Simulation summary

At the r2SCAN level, In6P3AsSb2 [P3m1] (-0.5% uniaxial strain along [1-100]) shows an energy relative to the unstrained structure of 0.094 meV per atom and a stress along the uniaxial loading direction (positive for tension) of -0.284 GPa.